{"formula": "C12H20N2O", "sg": "P21, monoclinic", "xc": "r2SCAN+rVV10", "electron mass (along c) [m_e]": 4.1, "electron mass (along b) [m_e]": 6.8}
{"formula": "caledonite Pb5Cu2(CO3)(SO4)3(OH)6", "xc": "r2SCAN+rVV10", "electron mass (along c) [m_e]": 11, "electron mass (along b) [m_e]": 16}